A Ti-on-Hf substitution paired with an Y-on-Hf substitution (Ti_Hf–Y_Hf) in ordered Hf0.5Zr0.5O2 in Pc (polar orthorhombic phase, Hf and Zr in alternate (001) planes, charge 0, spin 1/2, about C1 symmetry, nucleus: O with 1 Ti at 1.87 Å, 1 Zr at 2.25 Å and 1 Y at 2.55 Å, 2.26 Å from the atom with the most spin) was studied in r²SCAN on HSE06 geometries (remark: a lower, rearranged state exists; in a test radical the isotropic part was over 25% off the all-electron value), where its ¹⁷O isotropic hyperfine coupling constant equals -60.9 MHz and its uniaxial hyperfine constant b of the oxygen-17 nucleus (A∥ = a + 2b) equals -56.9 MHz.

Within TASK, a Ga vacancy near the SiO2/GaN interface, polar faces (3.3 Å into the GaN from interface 1, the Ga face, (0001), of GaN against SiO2, at a site bonded to 4 N) (remark: one site in one model; shallow levels aren't counted; the defect moves or rebonds away from this site) is found to have a stable charge state q at E_F = E_V (GaN) of 3 e and a stable charge state at the CBM of GaN of -3 e.

An O atom (bonded to C and Si; accepting an H bond from O) of intact adsorbed Si(nPr)(OMe)3 on anatase TiO2(001) hydroxylated to 4.7 terminal OH groups/nm² (coverage 0.78 per nm²) was studied in PBEsol ΔSCF on r²SCAN+rVV10 geometries (remark: its lab check passed, but had no case like this; the real surface's full reconstruction is left out), where its O 1s BE (vs. E_vac of the adsorbate-free surface, one-point calibration to experiment) equals 537.68 eV and its O 1s binding energy shift relative to the substrate peak equals 1.99 eV.

Within HSE06 on r²SCAN geometries (VASP), Sb_N at the ISF on the (111) plane in AlN in F-43m (charge 0) (remark: not checked against measurements) is found to have a segregation energy at the site closest to the fault plane (negative = bound) of 0.363 eV and an E_seg at the most stable site near the fault, negative for binding of -0.139 eV.

monoclinic (P21/c) ZrO2 with Si on 3.12% of the cation sites and Sn on 3.12% of the cation sites (stress-free, one quasi-random Zr30SiSnO64 cell) was studied in DFT (r2SCAN), where its mean static dielectric constant at fixed strain equals 19.5, its ε_min^S (static, smallest principal value) equals 16.3, its second-largest principal static permittivity at constant strain equals 20.0 and its highest principal static relative permittivity at constant strain equals 22.1.

An O atom (bonded to 1 In and 2 Ga; 2.78 Å from the defect) at an O vacancy (charge +2; the missing O was bonded to 3 Ga; nearest metals Ga at 2.2 Å, Ga at 2.5 Å, Ga at 2.6 Å, Ga at 2.8 Å and Ga at 3.1 Å) in a-In-Ga-O (cation ratio In:Ga = 2:1) was studied in DFT (r2SCAN) (remark: such values missed their lab check; a learned potential made the glass; the structure isn't a minimum in HSE06), where its NQCC C_Q for ¹⁷O equals 6.27 MHz and its electric field gradient asymmetry parameter equals 0.71.

Within r²SCAN+rVV10, the etch step (*N)SiF3 + HF(g) + H2O(g) → *NH + H2O(g) + SiF4(g) (HF breaking the last Si-N back bond, with H2O as the proton's relay; once the site has reacted with 2 HF) on (0001)-oriented β-Si3N4 covered by OH and NH species at respective areal densities of 6.0 and 6.0 per nm² (1.50 nm² cell) (remark: the reference surface relaxed to a lower form; the surface is metastable, as it has a lower form) is found to have a change in outward dipole moment per cell after the reaction step and removal of any gaseous product, relative to the surface before the step of 0.26 e Å.

Within DFT (r2SCAN), an O atom (bonded to 1 In and 3 Zn; 3.40 Å from the defect) at interstitial H (charge -1; as a hydroxyl; nearest metals Zn at 2.4 Å, Zn at 2.5 Å, Zn at 2.5 Å, Zn at 2.5 Å and In at 3.1 Å) in a-In-Zn-O (cation ratio In:Zn = 1:2) (remark: such values missed their lab check; a learned potential made the glass; it may ionize in a larger cell; metals trap two of the electrons, and in HSE06 such forms are almost never as stable as charge +1; includes a lasting rearrangement of the glass) is found to have a NQCC C_Q for ¹⁷O of 1.76 MHz and an electric field gradient asymmetry parameter of 0.83.

the reaction Cu(CF3C(O)CC(CF3)O)(vtms)* → Cu(vtms)* + CF3C(O)CC(CF3)O* on Al/Cu-terminated θ-CuAl2(101) (vtms: vinyltrimethylsilane, SiC5H12) was studied in harmonic transition-state theory on r²SCAN+rVV10//rev-vdW-DF2 (remark: the same calculation in rev-vdW-DF2 missed its lab check on barriers; the saddle has no imaginary mode on a rigid slab), where its base-10 logarithm of the per-site reverse rate constant in s⁻¹ at 300 °C and unit coverages equals 5.2.

Within optB88-vdW//rev-vdW-DF2, the reaction CH3CH2OH* → CH3CH2O* + H* on Ru(0001) precovered with 1.3 cod per nm² (1.59 nm² cell, cod: 1,5-cyclooctadiene) (remark: the same calculation in rev-vdW-DF2 missed its lab check on clean surfaces' barriers; any barrier to entering the layer is left out) is found to have a transition-state energy referenced to the vapour-phase reactant of -0.11 eV.

A surface Zr atom (bonded to 6 O, and to O of the adsorbate; 1.5 Å below the adsorbate-free surface's top heavy atom; one of 2 alike) beside intact adsorbed Hf(OMe)4 on hydroxylated m-ZrO2(-111) at a bridging OH coverage of 4.5 nm⁻² (coverage 0.75 per nm²) was studied in r²SCAN on r²SCAN+rVV10 geometries (remark: a bond of the surface opens), where its Bader charge on Zr in the ground state equals 2.67 e and its QTAIM charge of Zr in the presence of the core hole, including the hole's charge equals 2.72 e.

the formation of MoH(CH2CHCHCH2)2(NH2) from Mo(CH2CHCHCH2)2 and NH3 by gas-phase oxidative addition was studied in ωB97M-V//ωB97X-D3(BJ) (remark: this method missed its lab check on transition metals' reaction enthalpies), where its Δ_rH(298 K) equals -92.6 kJ/mol, its Gibbs free energy of reaction at 100 °C and 1 bar equals -26.2 kJ/mol, its Gibbs free energy of reaction at 200 °C and 1 bar equals -8.5 kJ/mol, its Gibbs free energy of reaction at 300 °C and 1 bar equals 9.1 kJ/mol and its Gibbs free energy of reaction at 400 °C and 1 bar equals 26.4 kJ/mol.

C on N's site next to Mg on B's site in BN in F-43m (charge +1, spin 1/2, about C1 symmetry, nucleus: C with 3 B at 1.52 to 1.61 Å, 1 N at 1.56 Å and 1 Mg at 1.92 Å, part of the defect, 3.23 Å from the atom with the most spin) was studied in r²SCAN on HSE06 geometries (remark: probably depends on the cell's size), where its net spin within the atom's Voronoi cell equals 0.022 electrons.

Within DFT (r2SCAN), an O atom (bonded to 2 Ga and 1 Zn; 3.26 Å from the defect) at an O vacancy with one H 3.4 Å away (charge +1; as H on metal; the missing O was bonded to 2 Ga and 1 Zn; the metals nearest to the vacant site are Ga at 1.7 Å, Ga at 2.0 Å, Zn at 2.1 Å, Ga at 3.3 Å and Zn at 3.4 Å) in a-Ga-Zn-O (cation ratio Ga:Zn = 2:1) (remark: such values missed their lab check; a learned potential made the glass) is found to have a NQCC C_Q for ¹⁷O of 6.00 MHz and an electric field gradient asymmetry parameter of 0.61.

the reaction Al(CH3CH(CH2)CH3)2(iPr-amd)* → Al(CH3CH(CH2)CH3)(iPr-amd)* + CH3CH(CH2)CH3* on Al-terminated Ni2Al3(10-11) (iPr-amd: N,N'-diisopropylacetamidinate) was studied in RPBE//rev-vdW-DF2 (remark: this method puts whole depositions too far uphill), where its Δ_rE for separately adsorbed species equals -1.36 eV.

Within rev-vdW-DF2, an ordered monolayer of the sulfonic acid C6H6O3S (R-SO3H → RSO3* + ½ H2, R = phenyl) on clean copper (100) surface (4.51 molecules per nm², 2 per cell) (remark: not checked against measurements) is found to have an average reaction energy per adsorbate (uncoated surface and gas as reference, negative = favourable) of -1.63 eV, a grafting energy per unit area from the vapour onto the ungrafted surface (negative = favourable) of -7.3 eV/nm² and a work function of the bare surface of 4.81 eV.

Within HSE06 on r²SCAN geometries, an O atom (bonded to 1 Ga and 2 Zn; 3.62 Å from the defect) at an O vacancy holding one H (charge -1; as H on metal; the missing O was bonded to 1 Ga and 3 Zn; nearest metals Ga at 1.6 Å, Zn at 1.8 Å, Zn at 2.1 Å, Zn at 2.7 Å and Ga at 3.2 Å) in a-Ga-Zn-O (cation ratio Ga:Zn = 1:5) (remark: such values missed their lab check; a learned potential made the glass; metals trap two of the electrons, and in HSE06 such forms are almost never as stable as charge +1) is found to have a NQCC C_Q for ¹⁷O of 3.98 MHz.

Within ωB97M-V/SMD//B3LYP-D4 with no outer waters, the displacement of 3 H2O from aqueous [Mo(H2O)6]³⁺ by one C4H4O6²⁻ ion to form [Mo(C4H4O6)(H2O)3]⁺ (ligand, in any protonation state: L-tartrate) (remark: this method missed its lab check; the method's mean absolute error on like measurements is 9.3 log units) is found to have a binding constant expressed as log10 K at 25 °C of 18.0 and a Δ_rG° at 25 °C of -102.8 kJ/mol.

A Cd-on-Si substitution (Cd_Si) in Si2Ti in Fddd was studied in PBEsol on r²SCAN geometries (remark: not checked against measurements), where its solution energy of Cd relative to bulk Cd and bulk Si equals 2.43 eV.

Within PBEsol on r²SCAN geometries, vanadium diffusion via vacancies in CW in P-6m2 (on W's site, paired with a vacancy of W) (remark: not checked against measurements) is found to have a binding energy of the solute–vacancy pair (positive values mean binding) of 0.13 eV.

An O atom (of a hydroxyl; neighbours Ga at 1.85 Å (which has 5 O), Ga at 2.01 Å (6 O); H at 1.003 Å; 1.0 Å from the defect) at interstitial H (charge -1; as a hydroxyl; nearest metals Ga at 2.4 Å, Ga at 2.5 Å, Ga at 2.7 Å, Ga at 3.3 Å and Ga at 3.3 Å) in amorphous Ga2O3 was studied in LAK ΔSCF on r²SCAN geometries (remark: a learned potential made the glass; metals trap two of the electrons; includes a lasting rearrangement of the glass; without the cell's charged background, about 0.2 eV higher per unit of positive charge), where its E_B(O 1s) − ⟨E_B(O 1s, defect-free film)⟩ equals 0.49 eV.

Within r²SCAN-D4/SMD//B3LYP-D4, H2O2 oxidation of the Si–H bond in Si(OSiH3)2(SiH3)-H in water in the presence of HF (cluster model of native oxide on Si) (3 further explicit waters, etchant at 1 mol/L, its parts already together, multistep oxidation) (remark: this method missed its lab check) is found to have a complexation free energy at 25 °C (reactant complex minus separated reactants) of 32.2 kJ/mol, a G(adduct intermediate) − G(separated reactants) at 25 °C of 61.2 kJ/mol, a Gibbs free energy of TS2 (H–O formation, Si–H and O–O cleavage, H transfer) relative to the separated reactants at 25 °C of 77.2 kJ/mol and a G(product complex) − G(separated reactants) at 25 °C of -437.6 kJ/mol.

Na diffusion via vacancies in AlSc in Pm-3m (on Al's site, paired with a vacancy of Al, rich limits set by the pure elements or spontaneous vacancies, ignoring other compounds) was studied in PBEsol on r²SCAN geometries (remark: the same calculation in r2SCAN missed its lab check; the whole cell distorts, so it may depend on the cell's size; an upper bound; diffusion in real samples may be far faster), where its activation energy of diffusion with equilibrium vacancies, Sc-rich equals 3.32 eV and its activation energy of diffusion with equilibrium vacancies, Al-rich equals 4.25 eV.

An O atom (neighbours Ga at 1.87 Å (which has 4 O), Zn at 2.00 Å (4 O), In at 2.04 Å (4 O); 2.48 Å from the defect) at an O vacancy (charge +2; the missing O was bonded to 1 In, 1 Ga and 1 Zn; nearest metals In at 2.2 Å, Ga at 2.3 Å, Zn at 2.4 Å, Zn at 3.2 Å and Zn at 3.3 Å) in amorphous In-Ga-Zn oxide (In:Ga:Zn = 1:1:2) was studied in r²SCAN with a full core hole (remark: such values missed their lab check; a learned potential made the glass), where its O K-edge XANES onset shift (same atom, with defect minus without) equals -1.32 eV and its O K-edge XAS spectral centroid relative to that of the same atom in the absence of the defect equals -0.25 eV.